According to r2SCAN, 3R-CuInO2 (at 1.5 GPa) has a calculated E_gap of 0.8 eV.
At the HSE06@PBE level, Na4H3Cl in No. 221 shows a calculated E_gap of 4.4 eV.
At the PBEsol level, CuAgI2 in No. 115 shows a calculated E_gap of 1.0 eV.
At the HSE06@PBE level, Li2CaPbO4 in No. 121 shows a calculated E_gap of 3.1 eV.